First-principles data

r²SCAN+rVV10 predicts that a vacuum-separated Hf₀.₅Zr₀.₅O₂ (101) slab containing 8 cation planes and constructed from the non-centrosymmetric orthorhombic structure (space group Pca2_1) (polar axis c, Hf and Zr in alternate planes, with 2 H2O taken up on each face per 37 Å² cell) (remark: the same calculation in HSE06 missed its lab check; it may have no barrier to the lower form; sensitive to the arrangement of H; only metastable; the k-mesh can miss a band edge) has an ionisation energy (from the bulk band edge, polarization's negative face) of 6.92 eV.